Calculated properties

Within HSE06 ΔSCF on r²SCAN geometries, an In atom (neighbours O at 2.13, 2.14, 2.15, 2.27 and 2.28 Å; H at 1.90 Å; nearest metal Ga at 3.12 Å; 1.9 Å from the defect) at interstitial H (charge -1; as H on metal; nearest metals In at 1.9 Å, Zn at 1.9 Å, Zn at 2.5 Å, In at 3.2 Å and In at 3.3 Å) in amorphous InGaZnO4 quenched at 3 K/ps (remark: not checked against measurements; a learned potential made the glass; usually not the lowest form at this charge; includes a lasting rearrangement of the glass; without the cell's charged background, about 0.2 eV higher per unit of positive charge) is found to have an In 3d core-level binding energy shift relative to the In average in the defect-free film of -0.37 eV.